Simulation summary

When the gas-phase DEA reaction AsOCl2 + e⁻ → AsOCl⁻ + Cl is calculated with B2GP-PLYP-D3(BJ)//ωB97X-D3(BJ) (remark: not checked against measurements), the reaction threshold energy from thermochemistry at 0 K is -0.64 eV.
We ran B2GP-PLYP-D3(BJ)//ωB97X-D3(BJ) on the gas-phase electron-impact dissociative ionization e + SbCl2(NCO) → SbCl2⁺ + NCO + 2e (remark: not checked against measurements) and found that its reaction threshold energy from thermochemistry at 0 K is 11.75 eV.
We ran ωB97M-V//ωB97X-D3(BJ) on the gas-phase dissociative ionization e⁻ + i-C3F7 → CF3CCF3⁺ (rearranged) + F + 2 e⁻ (parent molecule: heptafluoroisopropyl radical) (remark: not checked against measurements) and found that its reaction threshold energy from thermochemistry at 0 K is 13.13 eV.
We ran ωB97M-V//ωB97X-D3(BJ) on the gas-phase dissociative electron attachment e⁻ + SiF(NMe2) → SiF + NMe2⁻ (remark: not checked against measurements) and found that its reaction threshold energy from thermochemistry at 0 K is 3.74 eV.
When the gas-phase ion-pair formation e⁻ + Zr(NH2)2(NMe2) → Zr(NH2)(NMe2)⁺ + NH2⁻ + e⁻ is calculated with B2GP-PLYP-D3(BJ)//ωB97X-D3(BJ) (remark: not checked against measurements), the reaction threshold energy from thermochemistry at 0 K is 9.47 eV.
We ran B2GP-PLYP-D3(BJ)//ωB97X-D3(BJ) on the gas-phase electron-impact dissociative ionization ZrF4(AsH3) + e⁻ → F⁺ + ZrF3(AsH3) + 2e⁻ (remark: not checked against measurements) and found that its reaction threshold energy from thermochemistry at 0 K is 24.11 eV.
When the gas-phase dissociative ionization e⁻ + IrMe → Ir⁺ + CH3 + 2 e⁻ is calculated with B2GP-PLYP-D3(BJ)//ωB97X-D3(BJ) (remark: not checked against measurements; a ground state's spin is unsure), the reaction threshold energy from thermochemistry at 0 K is 11.66 eV.
We ran ωB97M-V//ωB97X-D3(BJ) on dissociative ionization of gaseous SeH(NH2) by electron impact to give SeH + NH2⁺ + 2 e⁻ (remark: not checked against measurements) and found that its reaction threshold energy from thermochemistry at 0 K is 13.43 eV.